amorphous In-Ga-Zn oxide (In:Ga:Zn = 2:3:1), Zn atom (bonded to 3 O; to 4 O without the defect; 2.47 Å from the defect) at an O vacancy holding two H (charge +2; as one H on metal and a hydroxyl; the missing O was bonded to 2 In, 1 Ga and 1 Zn; nearest metals Ga at 1.8 Å, In at 2.2 Å, Zn at 2.5 Å, In at 2.5 Å and In at 3.6 Å) by r²SCAN (remark: such values missed their lab check; a learned potential made the glass) -> ⁶⁷Zn quadrupolar coupling constant C_Q 48.6 MHz, EFG tensor asymmetry 0.44
c-BN, Bᵢ center, in its lowest form at each charge by HSE06 (remark: not checked against measurements) -> min eig(Pij), elastic dipole tensor, q = +1, EF − E_VBM = 0 (positive for expansion) 19.2 eV, middle eigenvalue of the elastic dipole tensor, charge state +1, EF at the valence band maximum (positive for lattice expansion) 19.2 eV, P_max(q = +1, EF = E_VBM), largest eigenvalue of the elastic dipole tensor (positive = expansion) 44.5 eV
RuAl (Pm-3m), Cl on Al's site by r2SCAN + defect scattering theory (remark: not checked against measurements) -> residual resistivity per atomic percent in the dilute limit 3.45 μΩ cm per at.%
La-substituted wurtzite GaN (16.7% cation-site substitution), stress-free, one quasi-random Ga40La8N48 cell by r²SCAN (remark: not checked against measurements) -> lattice parameter a 3.322 angstrom, c-axis lattice parameter 5.344 angstrom